Computed values

r2SCAN run on oxygen-vacancy–sulfur complex near the interface of an amorphous Al2O3 film on amorphous In3GaZn2O8, depth in a-Al2O3 = 0.4 Å, relative to interface 1 (remark: one site in one model; the passivant doesn't stay bonded at the defect; its depth differs with its charge; the same calculation in HSE06 missed its lab check) finished: (+4/+2) charge transition level above the a-In3GaZn2O8 VBM = 0.47 eV
TASK run on O-vacancy defect near the interface of an amorphous HfO2 film on amorphous In3GaZn2O8, at a depth of 2.8 Å in amorphous In3GaZn2O8 from interface 2, with 3 In and 1 Zn nearest neighbors (remark: one site in one model; a metastable level in HSE06; the glass itself may hold the carrier; a lower structure may be missing; the same calculation in HSE06 missed its lab check) finished: (+2/+1) charge transition level above the a-In3GaZn2O8 VBM = 1.53 eV